At the r2SCAN+rVV10 level, Ca$_{2}$Pt$_{4}$Zn$_{3}$Al$_{3}$ (space group No. 191) shows a volume of 17.4 Å³/atom.

At the DD-r2SCANH level, MgAl2Si2 (space group I-42d) shows an excess of the least direct gap over the band gap by DD-r2SCANH of 0.21 eV.

According to r2SCAN, Cd$_{2}$PI (space group No. 112) has a volume of 32.1 Å³/atom.

At the r2SCAN+rVV10 level, BaCdO$_{2}$ (space group No. 166) shows a density of 5.04 g/cm³, an energy above competing phases of 231 meV/atom and a cohesive energy of 4.20 eV/atom.